compound  symmetry  method  remark  result
rhombohedral CaMnF6 (calcium manganese fluoride)  R-3, rhombohedral  r2SCAN+U  the magnetic order is undecided  highest magnetic moment on any atom 2.49 μB; volume magnetization μ0M 0.32 T; energy of the lowest non-ferromagnetic order relative to the ferromagnetic state 0.0 meV per magnetic atom
monoclinic In2AlP3 (indium aluminum phosphide)  Cc, monoclinic  a search for surface states (r2SCAN+rVV10)  may differ on a face or cut of like energy  calculated total extent of surface states into the band gap 0.34 eV; calculated band gap narrowing due to occupied surface states 0.00 eV; calculated extension of empty surface states into the gap from the conduction band edge 0.34 eV
orthorhombic Pt2Ge3 (platinum germanide)  Pnma, orthorhombic  r2SCAN+rVV10  -  magnetic moment 0.00 μB/atom
NiB12S11O54  P1  r2SCAN+rVV10  -  incompressibility 41 GPa